| formula | symmetry | case | method | remark | result |
|---|---|---|---|---|---|
| Mg4P6N12S | I-43m | S on N's site | r2SCAN with HSE06 band edges | - | E(+/-) - E_VBM 4.38 eV; E_CBM - E(+/-) 1.97 eV |
| Sr2Fe3O3Se2 | Pbam | (010) facet, terminated by Se over Sr, from the bulk band edges | DFT-HSE06 | - | E_vac − E_CBM 1.19 eV |
| Co2C | Pnnm | - | DFT-r2SCAN | - | magnetic moment per atom 0.00 Bohr magnetons per atom |
| palmierite (K2Pb(SO4)2) | - | vanadium at the Pb position, optimal growth conditions for forming the defect | r2SCAN with HSE06 band edges | further charges may be stable | defect formation energy E^f for a mid-gap Fermi level 1.47 eV |
| Ca4GeN4 | P21/c | La on Ca's site, site 4e at 0.05 0.08 0.38 | DFT-HSE06 | - | E(+/0) - E_VBM 2.43 eV; E_CBM - E(+/0) 0.02 eV |
| argutite (GeO2) | - | F–As complex (F_{O}–As_{Ge}) | DFT-HSE06 | - | E(2+/0) - E_VBM 2.71 eV; E_CBM - E(2+/0) 1.03 eV |
| bulk 2H-WS2 | - | Mg diffusing interstitially, q=+2 | DFT-r2SCAN | - | migration energy barrier Em parallel to the (0 0 1) plane 1.12 eV |
| ErMoO4Cl | C2/m | vacancy on the O sublattice, 4i site at (0.46, 0, 0.2), under the growth conditions most favorable for the defect | r2SCAN with HSE06 band edges | further charges may be stable | defect formation energy of the +2 charge state for EF at the valence band edge -2.55 eV; defect formation energy of the +1 charge state for EF at the valence band edge -0.17 eV; defect formation energy of the 0 charge state for EF at the valence band edge 2.96 eV |